Computed values

Q: What does optB86b-vdW give for La₂GaFeO₆ in #148 (remark: not the ground state)?
A: The net magnetization is 0.50 μ_B/atom.

Task: estimate the DFT-r2SCAN result for Ga₂AlN₃ in #44 (+2% (001) biaxial strain, out-of-plane dimension fixed).
Answer: average nearest-neighbor distance 1.932 angstrom, shortest Al–neighbor distance in the first coordination shell 1.908 angstrom and maximum distance from Al to its first-shell neighbors 1.920 angstrom

Q: What does DFT-PBEsol give for Sr₂Ir in #225?
A: The cell volume per atom is 30.1 Å3/atom.

Task: estimate the DFT-PBEsol result for Gd3Na2InS6 in C2/m.
Answer: bulk modulus B0 45 GPa

Q: What does r2SCAN+SOC give for TaMoIrPt in #47?
A: The calculated Eg is 0.00 eV.

Task: estimate the DFT-HSE06 result for Al8As5Sb3 in R3m.
Answer: calculated lowest direct bandgap 1.314 eV

Task: estimate the DFT-PBEsol result for Pb2Sb2O4BrCl in Amm2.
Answer: lowest zone-center optical phonon frequency (negative if imaginary) 59.72 1/cm, direction-averaged optical dielectric constant 6.193 and n_avg (long-wavelength limit, mean over directions) 2.489

Q: What does DFT (LDA) give for Sn3STe5 in P3m1?
A: The cell volume per atom is 27.6 Å3/atom.

Task: estimate the DFT-PBEsol result for Na₂PdO₃ in #12 (remark: doubtful).
Answer: directionally averaged hole effective mass (harmonic mean) 2.034 m₀

Task: estimate the DFT-r2SCAN result for MnCuZn6 in P4/mmm.
Answer: lowest zone-center optical phonon frequency (negative if imaginary) 90.63 1/cm

Q: What does DFT-r2SCAN give for AuBiOTe in #67 (remark: without LO-TO splitting)?
A: The maximum zone-center phonon frequency (no LO-TO splitting) is 368 1/cm.

Task: estimate the DFT-r2SCAN result for FrCsAgInCl₆ in #216.
Answer: formation energy from the elements -1.67 eV/atom